{"formula": "wurtzite AlN with Ga on 83.3% of the cation sites", "case": "stress-free, one quasi-random Ga40Al8N48 cell", "xc": "r2SCAN+rVV10", "crystal volume per cation-sublattice site [Å^3]": 22.30, "c-to-a ratio": 1.626, "average internal cell parameter u, in units of c": 0.3772}
{"formula": "P42/nmc tetragonal ZrO2 containing 6.25% aluminum and 6.25% tantalum on the metal sites", "case": "Zr28Al2Ta2O64 SQS supercell, one configuration, matched to the polar phase's (001) plane at -2% biaxial strain, own lowest-energy orientation", "xc": "r2SCAN+rVV10", "remark": "the tetragonal cell is distorted, and is tetragonal only on average", "crystal volume per cation-sublattice site [Å^3]": 32.51, "mean of the two in-plane normal stresses (positive in tension) [GPa]": -8.9}
{"formula": "Cd-doped tetragonal (P42/nmc) HfO2 with Cd on 3.12% of cation sites and compensating vacancies on 1.56% of O sites", "case": "no applied stress, one SQS realization with cell contents Hf31CdO63", "xc": "r2SCAN+rVV10", "crystal volume per cation-sublattice site [Å^3]": 33.10}
{"formula": "hexagonal wurtzite Al0.75Sc0.25N with a cation-site Si fraction of 8.33% and an anion-site C fraction of 8.33%", "case": "no applied stress, one SQS realization with cell contents Al32Sc12Si4C4N44", "xc": "r2SCAN+rVV10", "crystal volume per cation-sublattice site [Å^3]": 22.40, "c-to-a ratio": 1.544, "average internal cell parameter u, in units of c": 0.3929}
{"formula": "La–Y co-doped polar o-phase Hf0.5Zr0.5O2 (Pca2_1) with La on 3.12% and Y on 3.12% of cation sites, compensated by vacancies on 1.56% of O sites", "case": "σ = 0, Hf15Zr15LaYO63 SQS (one configuration), lowest path found for P reversal of 32 f.u., no constraint on the path", "xc": "r2SCAN+rVV10", "transition-state volume per cation [Å^3]": 33.96, "theoretical band-gap energy (at the transition state) [eV]": 4.4}
{"formula": "polar Pca2₁ phase of HfO2 with 3.12 cat.% Ca and compensating vacancies on 1.56% of O sites", "case": "Hf31CaO63 SQS supercell, one configuration, matched to the polar phase's (001) plane at -1% biaxial strain, own lowest-energy orientation", "xc": "r2SCAN+rVV10", "crystal volume per cation-sublattice site [Å^3]": 32.83, "mean of the two in-plane normal stresses (positive in tension) [GPa]": -4.9}
{"formula": "planar-constrained hexagonal h-ZnO with 4.17% of the cations replaced by Li and 4.17% by In", "case": "no applied stress, one SQS realization with cell contents Zn44Li2In2O48", "xc": "r2SCAN+rVV10", "crystal volume per cation-sublattice site [Å^3]": 22.60, "c-to-a ratio": 1.301}
{"formula": "polar Pca2₁ phase of Hf0.5Zr0.5O2 with 3.12 cat.% Mg and compensating vacancies on 1.56% of O sites", "case": "film orientation (001), biaxial strain 0%, one Zr16Hf15MgO63 SQS, switching path: uniform, via tetragonal", "xc": "r2SCAN+rVV10", "transition-state volume per cation [Å^3]": 33.52, "theoretical band-gap energy (at the transition state) [eV]": 4.5}
{"formula": "rock salt-type AlN:Ca,V (16.7% Ca, 8.33% V, relative to all cations)", "case": "no applied stress, one SQS realization with cell contents Al36Ca8V4N48", "xc": "r2SCAN+rVV10", "crystal volume per cation-sublattice site [Å^3]": 18.82}
{"formula": "P21/c monoclinic phase of Hf0.5Zr0.5O2 with Ti dopants occupying 12.5% of cation sites", "case": "Hf14Zr14Ti4O64 SQS supercell, one configuration, matched to the polar phase's (111) plane at 0% biaxial strain, own lowest-energy orientation", "xc": "r2SCAN+rVV10", "remark": "the monoclinic phase is strongly distorted", "crystal volume per cation-sublattice site [Å^3]": 34.65, "mean of the two in-plane normal stresses (positive in tension) [GPa]": 2.4}
{"formula": "polar orthorhombic (Pca21) HfO2 with Sr on 3.12% of the cation sites and compensating vacancies on 1.56% of the O sites", "case": "(111) film at -2% biaxial strain, one quasi-random Hf31SrO63 cell", "xc": "r2SCAN+rVV10", "crystal volume per cation-sublattice site [Å^3]": 32.57, "average anion off-centring along the polar direction, relative to the fluorite sites [Å]": 0.296, "mean of the two in-plane normal stresses (positive in tension) [GPa]": -8.5}
{"formula": "polar Pca2₁ phase of ZrO2 with 6.25 cat.% Al and compensating vacancies on 1.56% of O sites", "case": "(001) film, in-plane biaxial strain -2%, a single quasi-random Zr30Al2O63 configuration", "xc": "r2SCAN+rVV10", "crystal volume per cation-sublattice site [Å^3]": 32.66, "average anion off-centring along the polar direction, relative to the fluorite sites [Å]": 0.246, "mean of the two in-plane normal stresses (positive in tension) [GPa]": -8.8}